DFT results

Crystal	Space group	Functional	Resistivity at 300 K of a square wire 8 nm wide [μΩ cm]
KYGe4	R-3m	DFT (PBEsol)	54.4
half-Heusler MgCuBi	F-43m	DFT (PBEsol)	39.1
niobium nickel antimonide (NbNi6Sb)	No. 187	DFT (PBEsol)	30.6
BaIr2In9 intermetallic	No. 191	DFT (PBEsol)	58.9
Pt3InAl2 intermetallic	No. 191	DFT (PBEsol)	7.1
LaRuIrBe2 intermetallic	No. 119	DFT (PBEsol)	84.9
BaRuBH	P4/nmm	DFT (PBEsol)	145.2
NbRh intermetallic	No. 123	DFT (PBEsol)	17.8
nickel aluminum silicide (NiAlSi)	No. 216	DFT (PBEsol)	14.8
Zr2SiAs3	No. 115	DFT (PBEsol)	40.1
CrB-type SrSi	-	DFT (PBEsol)	37.6
Na3BaSrN	P3m1	DFT (PBEsol)	23.3
B19 AuCd	No. 51	DFT (PBEsol)	16.9
B2 ScPt	No. 221	DFT (PBEsol)	24.6
Li4Ni5Al9 intermetallic	No. 164	DFT (PBEsol)	19.2
Zr2N	I41/amd	DFT (PBEsol)	56.9